At the PBEsol level, a neutral missing I atom (VI) (site 2 of 2) in copper iron iodide (CuFeI<sub>4</sub>) (#5) (supercell size: 36 atoms) shows a mean outward shift of the defect site's first shell of neighbours of 1.361 Å and a largest shift of a host atom of 1.845 Å.